short-circuited RuO2(100)/Pca2_1-Hf0.5Zr0.5O2(001)/RuO2(100) heterostructure with each electrode terminated by its O plane, 8 cation planes thick, ordered alloy, rutile RuO2 strained to fit the film, abrupt single-domain model, polarization counted from cubic fluorite, with 1/2 H added for each outermost cation at its top interface, polarized toward the top interface by PBEsol with a finer k-mesh on r²SCAN+rVV10 geometries (remark: not checked against measurements; an electrode reconstructed; an energy is sensitive to spin; the reference film became distorted at an interface; includes any change in the interface's reconstruction) → H uptake energy of the interface relative to the stoichiometric interface and H2 at 0 K, uncorrected -0.78 eV per H added